Simulation summary

crystal  space group  case  method  calculated lowest direct band-gap energy E_dir [eV]
orthorhombic Al2GaNP2  Imm2, No. 44  6 GPa  vdW-DF2  0.843
orthorhombic Cs2H2FCl3  Fmm2, No. 42  under uniaxial strain of +2.4% in the [100] direction, other dimensions fixed  M06-SX  6.041